## O hopping along Si⁰-Si³⁺-O at a rough Si(001)/SiO2 interface (entry 1: Si-Si 2.35 Å, Si-O-Si 115°)
PET-MAD (a learned potential) results
energy after the jump minus energy before: 6.17 eV
migration barrier E_m: 6.17 eV